LDA predicts that PdSe2Br2Cl4 [P-1] (at 6 GPa) (remark: doubtful: the cells may differ in a second way, such as a distortion that only some of them made, so their differences needn't come from the stated change) has a theoretical E$_g$^dir of 1.139 eV.

vdW-DF3-opt2 gives BaCuZnAl [R3m, rhombohedral] a formation energy per atom of -0.24 eV atom⁻¹.